Relaxed structures from a DFT study of interstitial F at the Σ5 (210)[001] symmetric tilt grain boundary in fluorite NiSi2

They can include metastable forms and reference structures, such as a clean host or a free molecule. Learned potentials proposed many of the starting structures, and made any amorphous part.

A slab (FNi84Si168), relaxed in r2SCAN with the first 42 atoms held:
253
Lattice="10.7722 0 0 5.3861 12.0437 0 0 0 38.74" pbc="T T F"
Si 4.012 5.509 17.195
Si 6.872 5.541 17.186
Si 9.374 5.605 17.165
Si 12.158 5.59 17.237
Si 12.091 11.531 17.195
Si 6.681 11.626 17.165
Si 9.465 11.612 17.237
Si 14.951 11.562 17.186
Ni 5.518 3.776 17.561
Ni 10.69 3.77 17.592
Ni 7.997 9.792 17.592
Ni 13.597 9.798 17.561
Si 9.658 1.778 18.172
Si 6.965 7.8 18.172
Si 6.601 1.78 18.279
Si 3.908 7.803 18.279
Si 2.777 2.06 18.673
Si 10.856 8.082 18.673
Si 12.164 4.05 19.293
Si 4.039 4.059 19.288
Ni 2.717 5.968 19.281
Si 9.471 10.072 19.293
Si 12.118 10.081 19.288
Ni 10.796 11.989 19.281
Si 9.286 4.133 19.361
Si 6.593 10.155 19.361
Si 6.804 3.947 19.474
Si 14.883 9.969 19.474
Ni 10.624 0.05 19.753
Ni 7.931 6.073 19.753
Si 1.223 1.742 20.458
Si 4.324 1.721 20.476
Ni 6.716 1.801 20.549
Si 9.167 1.834 20.487
Si 12.403 7.743 20.476
Ni 4.023 7.823 20.549
Si 9.302 7.764 20.458
Si 6.474 7.856 20.487
Ni 10.736 3.636 21.116
Ni 8.043 9.658 21.116
Ni 5.267 3.76 21.173
Ni 13.346 9.782 21.173
Si 9.518 1.741 6.507
Si 6.822 7.762 6.506
Si 1.121 2.02 6.763
Si 9.196 8.046 6.765
Ni 8.138 5.957 7.136
Ni 5.446 11.978 7.136
Si 9.698 4.139 7.478
Si 6.624 4.199 7.548
Si 7.007 10.159 7.477
Si 14.702 10.221 7.547
Si 4.101 4.181 7.63
Si 12.179 10.202 7.63
Ni 12.172 4.113 7.697
Ni 9.483 10.137 7.699
Ni 8.037 2.374 8.142
Ni 5.343 8.396 8.142
Ni 2.887 2.257 8.202
Ni 10.966 8.278 8.202
Si 4.14 0.374 8.55
Si 12.219 6.394 8.549
Si 6.697 0.515 8.589
Si 4.004 6.536 8.589
Si 1.442 0.544 8.797
Si 9.409 0.56 8.764
Si 6.715 6.583 8.764
Si 9.521 6.566 8.798
Ni 5.394 4.842 9.512
Ni 10.762 4.785 9.515
Ni 8.069 10.806 9.515
Ni 13.473 10.864 9.512
Si 1.409 3.009 9.841
Si 9.489 9.031 9.841
Si 6.738 3.01 9.899
Si 9.412 2.987 9.894
Si 4.044 9.032 9.899
Si 6.719 9.009 9.893
Si 4.094 2.994 9.951
Si 12.173 9.016 9.951
Ni 5.423 1.171 10.507
Ni 13.502 7.193 10.506
Ni 10.792 1.213 10.557
Ni 8.099 7.235 10.557
Si 4.044 5.436 11.184
Si 6.761 5.445 11.184
Si 9.428 5.429 11.174
Si 12.161 5.432 11.154
Si 6.735 11.451 11.174
Si 9.468 11.454 11.154
Si 12.123 11.459 11.184
Si 14.84 11.467 11.184
Ni 8.085 3.615 11.747
Ni 5.392 9.637 11.747
Ni 2.723 3.624 11.784
Ni 10.803 9.646 11.784
Si 1.363 1.842 12.321
Si 4.072 1.805 12.291
Si 6.748 1.803 12.296
Si 9.443 1.829 12.322
Si 4.055 7.825 12.295
Si 12.151 7.827 12.29
Si 6.75 7.851 12.322
Si 9.442 7.864 12.321
Ni 2.72 0.044 12.956
Ni 8.093 0.038 12.977
Ni 5.4 6.06 12.977
Ni 10.799 6.066 12.957
Si 6.737 4.25 13.523
Si 9.455 4.262 13.516
Si 6.762 10.284 13.516
Si 14.816 10.272 13.523
Si 4.058 4.249 13.581
Si 12.136 4.257 13.565
Si 9.444 10.279 13.565
Si 12.137 10.271 13.581
Ni 5.41 2.42 14.076
Ni 10.777 2.453 14.102
Ni 13.489 8.442 14.076
Ni 8.084 8.475 14.102
Si 1.379 0.692 14.746
Si 9.43 0.667 14.745
Si 6.737 6.689 14.745
Si 9.458 6.714 14.746
Si 6.757 0.648 14.755
Si 4.04 0.674 14.777
Si 4.064 6.67 14.755
Si 12.119 6.695 14.777
Ni 8.098 4.905 15.271
Ni 5.405 10.927 15.271
Ni 2.702 4.899 15.369
Ni 10.782 10.921 15.369
Si 4.079 3.054 15.94
Si 6.773 3.057 15.856
Si 9.422 3.099 15.859
Si 4.08 9.079 15.856
Si 6.729 9.121 15.858
Si 12.159 9.076 15.94
Si 12.106 3.088 15.955
Si 9.413 9.111 15.955
Ni 2.688 1.305 16.554
Ni 8.096 1.274 16.565
Ni 5.403 7.296 16.565
Ni 10.767 7.328 16.555
Si 12.156 5.449 21.511
Si 4.002 5.649 21.487
Si 9.463 11.471 21.507
Si 12.082 11.671 21.485
Si 9.383 5.472 21.586
Si 6.691 11.494 21.584
Si 6.71 5.465 21.667
Si 14.79 11.486 21.666
Ni 2.715 1.218 22.194
Ni 10.795 7.238 22.194
Ni 8.158 1.231 22.425
Ni 5.464 7.25 22.431
Si 1.355 3.014 22.845
Si 6.722 3.008 22.783
Si 9.435 9.033 22.842
Si 14.802 9.029 22.782
Si 4.015 3.036 22.877
Si 9.461 3.03 22.935
Si 6.769 9.05 22.932
Si 12.095 9.055 22.876
Ni 8.102 4.835 23.441
Ni 2.675 4.871 23.367
Ni 5.412 10.857 23.44
Ni 10.754 10.892 23.362
Si 1.386 0.602 24.015
Si 4.037 0.622 24.003
Si 9.465 6.62 24.014
Si 12.115 6.645 24.007
Si 6.739 0.594 24.079
Si 9.476 0.596 24.109
Si 4.047 6.613 24.088
Si 6.776 6.612 24.12
Ni 5.386 2.398 24.644
Ni 13.467 8.42 24.642
Ni 10.847 2.396 24.694
Ni 8.155 8.413 24.687
Si 4.048 4.217 25.2
Si 6.735 4.186 25.231
Si 9.451 4.196 25.247
Si 12.158 4.223 25.221
Si 6.767 10.215 25.239
Si 9.466 10.243 25.213
Si 12.131 10.24 25.194
Si 14.821 10.205 25.229
Ni 10.799 6.007 25.786
Ni 8.106 12.03 25.786
Ni 5.393 5.976 25.893
Ni 13.483 12.006 25.872
Si 4.065 1.772 26.438
Si 12.148 7.787 26.439
Si 1.394 1.766 26.471
Si 6.738 1.775 26.45
Si 9.449 1.768 26.462
Si 4.04 7.8 26.456
Si 6.755 7.782 26.455
Si 9.463 7.775 26.471
Ni 2.74 3.583 26.999
Ni 8.08 3.561 27.012
Ni 5.404 9.575 27.006
Ni 10.822 9.598 26.992
Si 9.422 5.385 27.588
Si 12.151 5.38 27.582
Si 6.732 11.406 27.585
Si 9.466 11.403 27.566
Si 6.722 5.341 27.728
Si 4.072 5.357 27.711
Si 12.148 11.383 27.669
Si 14.842 11.378 27.68
Ni 10.804 1.137 28.205
Ni 5.406 1.157 28.207
Ni 8.083 7.145 28.2
Ni 13.481 7.18 28.219
Si 9.413 8.962 28.794
Si 1.376 2.935 28.855
Si 4.033 2.94 28.855
Si 9.439 2.909 28.86
Si 6.771 2.96 28.923
Si 6.754 8.949 28.859
Si 4.069 8.985 28.921
Si 12.12 8.966 28.878
Ni 10.779 4.733 29.221
Ni 8.098 10.789 29.223
Ni 13.488 10.768 29.398
Ni 5.38 4.717 29.499
Si 4.012 0.473 29.975
Si 6.818 0.532 30.017
Si 12.064 6.487 29.985
Si 4.085 6.558 30.049
Si 9.507 0.501 30.1
Si 6.795 6.536 30.13
Si 1.263 0.425 30.23
Si 9.291 6.396 30.233
Ni 10.655 8.248 30.536
Ni 2.675 2.305 30.632
Ni 8.16 2.321 30.622
Ni 5.459 8.371 30.616
Si 9.583 4.098 31.175
Si 12.015 4.143 31.184
Si 12.179 9.994 31.237
Si 6.889 10.148 31.177
Si 9.335 10.097 31.154
Si 4.579 3.637 31.353
Ni 10.799 11.841 31.618
Ni 13.382 6.02 31.691
Si 3.674 8.165 31.974
Si 6.41 1.931 32.064
Si 4.029 1.446 32.291
Si 12.098 7.768 32.3
F 4.186 4.641 32.609

A slab (FNi84Si168), relaxed in r2SCAN with the first 42 atoms held:
253
Lattice="10.7722 0 0 5.3861 12.0437 0 0 0 38.74" pbc="T T F"
Si 4.012 5.509 17.195
Si 6.872 5.541 17.186
Si 9.374 5.605 17.165
Si 12.158 5.59 17.237
Si 12.091 11.531 17.195
Si 6.681 11.626 17.165
Si 9.465 11.612 17.237
Si 14.951 11.562 17.186
Ni 5.518 3.776 17.561
Ni 10.69 3.77 17.592
Ni 7.997 9.792 17.592
Ni 13.597 9.798 17.561
Si 9.658 1.778 18.172
Si 6.965 7.8 18.172
Si 6.601 1.78 18.279
Si 3.908 7.803 18.279
Si 2.777 2.06 18.673
Si 10.856 8.082 18.673
Si 12.164 4.05 19.293
Si 4.039 4.059 19.288
Ni 2.717 5.968 19.281
Si 9.471 10.072 19.293
Si 12.118 10.081 19.288
Ni 10.796 11.989 19.281
Si 9.286 4.133 19.361
Si 6.593 10.155 19.361
Si 6.804 3.947 19.474
Si 14.883 9.969 19.474
Ni 10.624 0.05 19.753
Ni 7.931 6.073 19.753
Si 1.223 1.742 20.458
Si 4.324 1.721 20.476
Ni 6.716 1.801 20.549
Si 9.167 1.834 20.487
Si 12.403 7.743 20.476
Ni 4.023 7.823 20.549
Si 9.302 7.764 20.458
Si 6.474 7.856 20.487
Ni 10.736 3.636 21.116
Ni 8.043 9.658 21.116
Ni 5.267 3.76 21.173
Ni 13.346 9.782 21.173
Si 9.418 1.843 6.473
Si 9.542 7.668 6.476
Si 7.242 8.093 6.715
Si 11.745 2.348 6.898
Ni 10.783 0.158 7.13
Ni 8.15 5.921 7.102
F 4.004 7.068 7.249
Si 9.503 4.064 7.515
Si 6.66 4.175 7.542
Ni 8.901 9.631 7.496
Si 6.789 10.41 7.454
Si 4.228 3.903 7.559
Si 12.322 10.165 7.577
Si 14.793 10.345 7.594
Ni 12.682 4.426 7.86
Ni 5.484 8.565 8.141
Ni 2.863 2.231 8.225
Ni 7.924 2.318 8.201
Ni 10.933 8.365 8.153
Si 6.616 0.423 8.513
Si 3.598 6.057 8.489
Si 4.123 0.408 8.63
Si 12.03 6.481 8.668
Si 1.416 0.596 8.806
Si 9.356 0.61 8.792
Si 6.746 6.609 8.759
Si 9.464 6.606 8.785
Ni 10.718 4.75 9.43
Ni 5.352 4.898 9.442
Ni 8.062 10.823 9.457
Ni 13.485 10.867 9.538
Si 9.453 9.035 9.782
Si 1.425 3.042 9.86
Si 6.689 3.043 9.926
Si 9.368 2.967 9.904
Si 4.068 9.024 9.899
Si 6.75 9.014 9.946
Si 12.164 9.034 9.922
Si 4.092 2.977 9.964
Ni 13.492 7.179 10.426
Ni 5.414 1.186 10.549
Ni 10.792 1.231 10.572
Ni 8.118 7.222 10.58
Si 12.129 5.415 11.127
Si 9.45 11.451 11.137
Si 4.039 5.439 11.185
Si 9.434 5.411 11.164
Si 6.734 5.453 11.153
Si 6.737 11.455 11.162
Si 12.119 11.47 11.189
Si 14.843 11.467 11.197
Ni 8.066 3.626 11.749
Ni 2.724 3.626 11.792
Ni 5.4 9.639 11.763
Ni 10.786 9.646 11.752
Si 1.359 1.847 12.333
Si 4.063 1.806 12.326
Si 6.749 1.801 12.315
Si 9.431 1.836 12.329
Si 4.041 7.823 12.253
Si 6.755 7.845 12.33
Si 12.152 7.832 12.258
Si 9.45 7.863 12.327
Ni 10.815 6.061 12.94
Ni 2.712 0.039 12.953
Ni 8.096 0.035 12.989
Ni 5.394 6.063 12.964
Si 6.729 4.258 13.526
Si 9.45 4.27 13.513
Si 6.759 10.282 13.523
Si 14.82 10.274 13.531
Si 4.057 4.251 13.587
Si 12.137 4.254 13.577
Si 9.44 10.274 13.558
Si 12.13 10.268 13.565
Ni 5.411 2.425 14.092
Ni 10.769 2.455 14.106
Ni 13.485 8.44 14.051
Ni 8.087 8.472 14.106
Si 1.373 0.691 14.748
Si 4.061 6.671 14.747
Si 6.732 6.69 14.739
Si 9.465 6.712 14.737
Si 6.757 0.649 14.762
Si 4.039 0.672 14.776
Si 9.429 0.663 14.753
Si 12.122 6.694 14.773
Ni 8.097 4.911 15.269
Ni 5.406 10.926 15.282
Ni 2.705 4.898 15.374
Ni 10.783 10.918 15.361
Si 4.073 9.076 15.847
Si 4.079 3.055 15.948
Si 6.776 3.06 15.861
Si 9.417 3.102 15.862
Si 6.731 9.118 15.86
Si 12.16 9.075 15.931
Si 12.104 3.089 15.958
Si 9.414 9.11 15.957
Ni 2.687 1.305 16.552
Ni 8.096 1.274 16.57
Ni 5.399 7.295 16.561
Ni 10.769 7.325 16.551
Si 12.157 5.449 21.507
Si 4.002 5.647 21.487
Si 9.464 11.47 21.507
Si 12.082 11.67 21.488
Si 9.384 5.471 21.585
Si 6.691 11.493 21.585
Si 6.712 5.463 21.666
Si 14.791 11.486 21.666
Ni 2.716 1.215 22.196
Ni 10.795 7.237 22.196
Ni 8.158 1.229 22.425
Ni 5.465 7.25 22.425
Si 1.356 3.011 22.842
Si 6.722 3.005 22.782
Si 9.435 9.033 22.842
Si 14.801 9.027 22.782
Si 4.016 3.033 22.877
Si 9.464 3.026 22.934
Si 6.771 9.048 22.934
Si 12.095 9.054 22.876
Ni 8.105 4.832 23.442
Ni 2.672 4.867 23.364
Ni 5.412 10.854 23.442
Ni 10.752 10.889 23.364
Si 1.389 0.596 24.016
Si 4.038 0.62 24.006
Si 9.468 6.618 24.016
Si 12.117 6.642 24.006
Si 6.737 0.591 24.078
Si 9.473 0.592 24.11
Si 4.043 6.613 24.078
Si 6.78 6.613 24.11
Ni 5.387 2.394 24.643
Ni 13.466 8.416 24.643
Ni 10.851 2.389 24.691
Ni 8.158 8.41 24.691
Si 4.049 4.213 25.195
Si 6.739 4.181 25.232
Si 9.461 4.191 25.241
Si 12.161 4.219 25.221
Si 6.768 10.213 25.241
Si 9.468 10.241 25.221
Si 12.128 10.235 25.195
Si 14.819 10.203 25.232
Ni 10.803 6.004 25.79
Ni 8.11 12.026 25.789
Ni 5.393 5.978 25.869
Ni 13.472 12 25.869
Si 4.072 1.769 26.445
Si 12.152 7.791 26.445
Si 1.395 1.757 26.468
Si 6.737 1.776 26.458
Si 9.444 1.756 26.452
Si 4.044 7.798 26.458
Si 6.751 7.778 26.452
Si 9.474 7.779 26.468
Ni 2.747 3.577 27.003
Ni 8.096 3.551 27.009
Ni 5.403 9.572 27.009
Ni 10.826 9.599 27.004
Si 9.424 5.381 27.587
Si 12.163 5.386 27.581
Si 6.731 11.403 27.587
Si 9.47 11.408 27.581
Si 6.749 5.339 27.677
Si 4.069 5.363 27.678
Si 12.148 11.384 27.678
Si 14.828 11.361 27.677
Ni 10.785 1.12 28.191
Ni 5.409 1.159 28.22
Ni 8.092 7.142 28.191
Ni 13.488 7.181 28.22
Si 1.337 2.936 28.802
Si 9.416 8.958 28.802
Si 4.051 2.944 28.889
Si 9.451 2.913 28.853
Si 6.758 8.934 28.853
Si 12.131 8.965 28.889
Si 6.771 2.967 28.96
Si 4.078 8.989 28.96
Ni 10.788 4.751 29.221
Ni 8.095 10.773 29.221
Ni 5.402 4.742 29.411
Ni 13.481 10.764 29.411
Si 3.985 0.49 29.995
Si 6.826 0.529 30.021
Si 12.064 6.512 29.995
Si 4.133 6.551 30.021
Si 9.499 0.49 30.105
Si 6.806 6.512 30.105
Si 1.239 0.382 30.212
Si 9.318 6.404 30.212
Ni 2.582 2.253 30.549
Ni 10.661 8.275 30.549
Ni 8.193 2.323 30.626
Ni 5.5 8.345 30.626
Si 9.597 4.099 31.179
Si 12.043 4.114 31.161
Si 6.904 10.121 31.179
Si 9.35 10.136 31.161
Si 4.048 4.039 31.254
Si 12.127 10.062 31.254
Ni 2.701 5.903 31.626
Ni 10.78 11.925 31.626
Si 6.529 1.871 32.075
Si 3.836 7.893 32.075
Si 4.156 1.774 32.237
Si 12.235 7.796 32.236

A slab (FNi84Si168), relaxed in r2SCAN with the first 42 atoms held:
253
Lattice="10.7722 0 0 5.3861 12.0437 0 0 0 38.74" pbc="T T F"
Si 4.012 5.509 17.195
Si 6.872 5.541 17.186
Si 9.374 5.605 17.165
Si 12.158 5.59 17.237
Si 12.091 11.531 17.195
Si 6.681 11.626 17.165
Si 9.465 11.612 17.237
Si 14.951 11.562 17.186
Ni 5.518 3.776 17.561
Ni 10.69 3.77 17.592
Ni 7.997 9.792 17.592
Ni 13.597 9.798 17.561
Si 9.658 1.778 18.172
Si 6.965 7.8 18.172
Si 6.601 1.78 18.279
Si 3.908 7.803 18.279
Si 2.777 2.06 18.673
Si 10.856 8.082 18.673
Si 12.164 4.05 19.293
Si 4.039 4.059 19.288
Ni 2.717 5.968 19.281
Si 9.471 10.072 19.293
Si 12.118 10.081 19.288
Ni 10.796 11.989 19.281
Si 9.286 4.133 19.361
Si 6.593 10.155 19.361
Si 6.804 3.947 19.474
Si 14.883 9.969 19.474
Ni 10.624 0.05 19.753
Ni 7.931 6.073 19.753
Si 1.223 1.742 20.458
Si 4.324 1.721 20.476
Ni 6.716 1.801 20.549
Si 9.167 1.834 20.487
Si 12.403 7.743 20.476
Ni 4.023 7.823 20.549
Si 9.302 7.764 20.458
Si 6.474 7.856 20.487
Ni 10.736 3.636 21.116
Ni 8.043 9.658 21.116
Ni 5.267 3.76 21.173
Ni 13.346 9.782 21.173
F 3.861 4.734 6.219
Si 1.499 1.543 6.485
Si 6.752 7.76 6.491
Si 9.948 1.941 6.747
Si 9.127 8.114 6.784
Ni 8.097 6.015 7.129
Ni 5.519 11.848 7.127
Si 4.414 3.77 7.391
Ni 11.618 3.48 7.485
Si 6.779 4.139 7.532
Si 9.491 4.229 7.523
Si 7.093 10.078 7.484
Si 14.661 10.198 7.563
Ni 9.555 10.173 7.721
Si 12.15 10.217 7.669
Ni 2.953 2.2 8.126
Ni 8.15 2.338 8.187
Ni 10.948 8.295 8.225
Ni 5.314 8.407 8.17
Si 4.182 0.337 8.573
Si 6.745 0.519 8.643
Si 12.278 6.509 8.648
Si 3.95 6.611 8.7
Si 6.668 6.588 8.745
Si 1.458 0.52 8.807
Si 9.469 0.476 8.763
Si 9.533 6.578 8.772
Ni 5.32 4.819 9.363
Ni 10.847 4.809 9.427
Ni 8.085 10.774 9.53
Ni 13.468 10.838 9.544
Si 1.421 2.962 9.723
Si 4.046 2.983 9.939
Si 6.735 3.004 9.866
Si 9.492 3.003 9.925
Si 4.046 9.024 9.935
Si 6.721 8.987 9.903
Si 9.489 9.014 9.873
Si 12.163 8.994 9.983
Ni 5.411 1.181 10.51
Ni 8.094 7.195 10.543
Ni 10.817 1.195 10.568
Ni 13.51 7.238 10.631
Si 4.044 5.422 11.136
Si 6.721 5.413 11.112
Si 9.461 5.408 11.123
Si 12.165 5.444 11.144
Si 6.759 11.441 11.187
Si 9.466 11.454 11.17
Si 12.116 11.46 11.198
Si 14.852 11.458 11.197
Ni 8.078 3.617 11.709
Ni 2.702 3.62 11.758
Ni 5.414 9.636 11.762
Ni 10.792 9.643 11.802
Si 1.367 1.839 12.327
Si 4.063 1.811 12.286
Si 6.746 1.803 12.29
Si 9.445 1.826 12.309
Si 6.755 7.828 12.314
Si 9.428 7.848 12.315
Si 4.076 7.843 12.355
Si 12.139 7.839 12.351
Ni 5.398 6.034 12.943
Ni 10.786 6.056 12.945
Ni 2.729 0.049 12.973
Ni 8.095 0.04 12.979
Si 6.747 4.246 13.507
Si 9.439 4.262 13.499
Si 6.773 10.287 13.528
Si 14.821 10.269 13.532
Si 4.048 4.242 13.562
Si 12.131 4.253 13.552
Si 9.439 10.279 13.579
Si 12.138 10.269 13.59
Ni 5.41 2.423 14.066
Ni 10.763 2.456 14.095
Ni 8.08 8.466 14.101
Ni 13.492 8.452 14.117
Si 1.376 0.699 14.745
Si 9.427 0.669 14.749
Si 4.067 6.661 14.744
Si 6.734 6.673 14.728
Si 9.454 6.705 14.746
Si 6.756 0.65 14.755
Si 4.046 0.676 14.784
Si 12.116 6.692 14.773
Ni 8.096 4.899 15.27
Ni 5.407 10.931 15.274
Ni 2.702 4.896 15.359
Ni 10.783 10.919 15.376
Si 4.08 3.057 15.934
Si 6.771 3.058 15.851
Si 9.42 3.098 15.858
Si 12.102 3.091 15.95
Si 4.087 9.082 15.871
Si 6.728 9.119 15.858
Si 9.412 9.105 15.954
Si 12.157 9.078 15.956
Ni 2.686 1.308 16.554
Ni 8.093 1.274 16.568
Ni 5.407 7.29 16.555
Ni 10.767 7.325 16.552
Si 12.157 5.449 21.507
Si 4.002 5.647 21.488
Si 9.464 11.471 21.507
Si 12.081 11.669 21.488
Si 9.383 5.471 21.585
Si 6.69 11.493 21.585
Si 6.712 5.463 21.666
Si 14.791 11.485 21.666
Ni 2.716 1.215 22.197
Ni 10.795 7.237 22.196
Ni 8.157 1.228 22.425
Ni 5.464 7.251 22.424
Si 1.355 3.011 22.843
Si 6.722 3.005 22.783
Si 9.435 9.033 22.843
Si 14.801 9.027 22.783
Si 4.016 3.032 22.877
Si 9.463 3.026 22.934
Si 6.77 9.048 22.934
Si 12.095 9.054 22.877
Ni 8.104 4.832 23.442
Ni 2.672 4.867 23.364
Ni 5.411 10.853 23.442
Ni 10.751 10.888 23.364
Si 1.389 0.596 24.017
Si 4.038 0.619 24.007
Si 9.468 6.618 24.017
Si 12.117 6.641 24.006
Si 6.737 0.591 24.079
Si 9.473 0.591 24.11
Si 4.043 6.612 24.078
Si 6.78 6.613 24.109
Ni 5.387 2.394 24.644
Ni 13.466 8.416 24.644
Ni 10.85 2.388 24.691
Ni 8.157 8.41 24.691
Si 4.048 4.213 25.195
Si 6.74 4.181 25.233
Si 9.46 4.191 25.242
Si 12.161 4.219 25.221
Si 6.768 10.213 25.242
Si 9.468 10.241 25.221
Si 12.127 10.235 25.195
Si 14.818 10.203 25.233
Ni 10.803 6.004 25.79
Ni 8.11 12.026 25.79
Ni 5.393 5.978 25.869
Ni 13.472 12 25.87
Si 4.073 1.769 26.446
Si 12.152 7.791 26.446
Si 1.395 1.757 26.468
Si 6.737 1.776 26.459
Si 9.444 1.756 26.453
Si 4.044 7.798 26.459
Si 6.751 7.778 26.452
Si 9.474 7.779 26.468
Ni 2.746 3.576 27.004
Ni 8.096 3.55 27.01
Ni 5.403 9.572 27.01
Ni 10.826 9.598 27.004
Si 9.424 5.381 27.588
Si 12.163 5.386 27.582
Si 6.731 11.402 27.588
Si 9.47 11.408 27.582
Si 6.749 5.339 27.678
Si 4.069 5.362 27.679
Si 12.148 11.384 27.679
Si 14.828 11.361 27.678
Ni 10.785 1.12 28.192
Ni 5.409 1.159 28.221
Ni 8.092 7.142 28.192
Ni 13.488 7.18 28.221
Si 1.337 2.936 28.803
Si 9.416 8.958 28.803
Si 4.051 2.943 28.89
Si 9.451 2.912 28.854
Si 6.758 8.934 28.854
Si 12.13 8.965 28.89
Si 6.771 2.967 28.961
Si 4.078 8.988 28.961
Ni 10.788 4.751 29.222
Ni 8.095 10.773 29.222
Ni 5.402 4.742 29.412
Ni 13.481 10.764 29.412
Si 3.985 0.489 29.997
Si 6.826 0.529 30.022
Si 12.064 6.512 29.997
Si 4.133 6.551 30.022
Si 9.499 0.49 30.106
Si 6.806 6.512 30.106
Si 1.239 0.382 30.213
Si 9.318 6.404 30.212
Ni 10.661 8.274 30.55
Ni 2.582 2.252 30.55
Ni 8.193 2.322 30.628
Ni 5.5 8.345 30.628
Si 9.597 4.099 31.18
Si 12.043 4.114 31.162
Si 6.904 10.121 31.18
Si 9.35 10.136 31.162
Si 4.048 4.039 31.255
Si 12.127 10.061 31.255
Ni 2.701 5.902 31.627
Ni 10.78 11.924 31.627
Si 6.53 1.87 32.077
Si 3.835 7.893 32.076
Si 4.157 1.774 32.237
Si 12.235 7.795 32.238
